{"formula": "Cs₃TaSe₄", "sg": "Pnma", "xc": "r2SCAN+rVV10", "mean atomic volume [A^3/atom]": 39}
{"formula": "CuInSe₂ containing 10^18.6 Li atoms/cm³, grown at 950 °C, anion richness 0.8 (0 = anion-poor, 1 = anion-rich) and copper share 0.5", "xc": "VASP (PBEsol)", "decimal logarithm of the hole number density per cubic centimetre": 20.85, "compensating charge density (log10 of the value in cm⁻³)": 20.24, "supersaturation of the dopant [eV]": -0.818}